DFT results

magnesium tetraphosphide (space group P2_1/c) was studied in G0W0 from HSE06, where its least direct gap by G0W0 from HSE06 equals 1.65 eV and its excess of the least direct gap over the band gap by G0W0 from HSE06 equals 0.13 eV.